First-principles data

When C$_7$H$_6$FN$_3$O$_4$S$_2$ (No. 1) (under biaxial strain of -1.2% in the (001) plane) is calculated with PET-OMAD-S+D3(BJ) (machine-learned potential), the strain energy is 0.319 meV atom⁻¹ and the mean in-plane normal stress in the tension-positive convention is -0.399 GPa. When bismuth oxysulfide (Bi$_2$O$_2$S) (No. 58) (under biaxial strain of +1% in the (100) plane) is calculated with DFT (PBEsol), the strain energy is 1.475 meV atom⁻¹ and the mean in-plane normal stress in the tension-positive convention is 1.542 GPa. When barium chromate (BaCrO$_4$) (No. 88) (ε = -1.5% along [100], all other strain components zero) is calculated with DFT (PBEsol), the strain energy is 1.378 meV atom⁻¹ and the tension-positive uniaxial stress is -1.558 GPa. When CsH5P2O8 (P-1) (+1.5% biaxial strain in the (100) plane) is calculated with DFT (PBEsol), the strain energy is 0.134 meV atom⁻¹ and the mean in-plane normal stress in the tension-positive convention is 0.390 GPa. We ran PET-OMat-S (machine-learned potential) on Ag4Co (Ibam) (-0.75% uniaxial strain along [100]) and found that its strain energy is 0.151 meV atom⁻¹ and its tension-positive uniaxial stress is -0.376 GPa. When TiCdK$_2$O$_4$ (No. 82) (+3.38% shear, axes [001] and [110]) is calculated with DFT (PBEsol), the strain energy is 1.448 meV atom⁻¹ and the shear stress τ is 0.793 GPa. When tetragonal dimolybdenum boride (No. 140) (under biaxial strain of -1.5% in the (100) plane) is calculated with DFT (PBEsol), the strain energy is 9.563 meV atom⁻¹ and the mean in-plane normal stress in the tension-positive convention is -8.560 GPa. When strontium orthovanadate (Sr$_3$V$_2$O$_8$) (No. 5) (under biaxial strain of +1.6% in the (001) plane) is calculated with DFT (PBEsol), the strain energy is 2.450 meV atom⁻¹ and the mean in-plane normal stress in the tension-positive convention is 1.963 GPa.